DFT-PBEsol predicts that LiF₂H (space group R3̄m, no. 166) has a CBM effective mass of 0.74 m_0. r2SCAN+D3(BJ)-ATM predicts that Au₂AlGaO₄ (space group R3̄m, no. 166) has a CBM effective mass of 0.47 m_0. DFT-r2SCAN predicts that Cd₆S₅Se (space group P31m, no. 157) has a CBM effective mass of 0.15 m_0. vdW-DF2 predicts that HfZrMo4O16 (space group C2) (-1% biaxial strain in the (001) plane) has a CBM effective mass of 1.68 m_0. TASK gives PbZn₃Se₂Te₂ (space group Pmm2, no. 25) a CBM effective mass of 0.33 m_0. DFT-r2SCAN gives Ga2AlB2N5 (space group R3m) a CBM effective mass of 0.52 m_0. DFT-HSE06 predicts that NaGaGeO4 (space group I-4) has a CBM effective mass of 0.41 m_0. DFT-PBEsol gives MgCd₂ZnSe₄ (space group P1, no. 1) a CBM effective mass of 0.10 m_0. DFT-PBEsol predicts that divanadium pentoxide (space group Pbam, no. 55) (+4.5% shear strain between [010] and [001]) (remark: doubtful: it relaxed to a cell whose proportions differ from the given one's by over 8%) has a CBM effective mass of 0.92 m_0. DFT (LDA) gives Ba5Bi2OTe (space group P4/mmm) a CBM effective mass of 0.16 m_0. mTASK gives Cs₄Ag₂AsBi (space group Amm2, no. 38) (remark: doubtful) a CBM effective mass of 0.58 m_0. DFT-PBEsol predicts that YLa₃O₆ (space group R3̄, no. 148) has a CBM effective mass of 0.58 m_0. revTPSS predicts that palmierite-type Ba₃Nb₂O₈ (-0.5% biaxial strain in the (0001) plane) has a CBM effective mass of 0.43 m_0. rVV10 gives C₁₀H₁₀Br₂N₂Pd (space group C2/m, no. 12) (remark: doubtful) a CBM effective mass of 1.32 m_0. DFT-HSE06 predicts that a two-dimensional structure of InSiTe₃ (+3% biaxial strain in its plane) (remark: doubtful: two programs disagree under PBEsol) has a CBM effective mass of 0.14 m_0. DFT (LDA) gives iodine(III) chloride (space group P1̄, no. 2) (at 1 GPa) (remark: doubtful) a CBM effective mass of 0.56 m_0.